First-principles data

With r2SCAN, we obtain for orthorhombic ordered Mg<sub>0.2</sub>Zn<sub>0.8</sub>Se [Imm2] a bulk modulus of 63 GPa. With r2SCANh, we obtain for tetragonal GaCu<sub>16</sub>B<sub>15</sub>S<sub>32</sub> [P-4] a theoretical band gap of 2.64 eV. With derived from HSE06, and from the study of doping limits (r2SCAN, against HSE06's band edges), we obtain for tetragonal Zn<sub>2</sub>OSe [I-42d] a span between the two doping limits of 2.77 eV. With r2SCAN, we obtain for orthorhombic Ta<sub>16</sub>TiAl<sub>7</sub>O<sub>48</sub> [Fmm2] a volume of 10.8 Å³/atom.